Simulation summary

The Ca_Y–Ge_Y complex in bixbyite Y2O3 (charge +1, spin 1/2, on the Y site with 6 O at a mean 2.28 Å and the Y site with 6 O at a mean 2.28 Å, about C1 symmetry, nucleus: Y with 6 O at 2.19 to 2.43 Å, 2.29 Å from the atom with the most spin) was studied in DD-PBE0 on HSE06 geometries (remark: the isotropic part lacks core polarization), where its A_iso(⁸⁹Y) equals 6.69 MHz and its ⁸⁹Y dipolar hyperfine coupling constant T (A∥ = A_iso + 2T) equals 0.16 MHz.